compound	space group	method	remark	energy of mixing from LiTaO3 and LiNbO3 in the R3c structure [meV/atom]
Li2TaNbO6	R3	LDA	doubtful: it includes the strain energy of another functional's geometry	1.456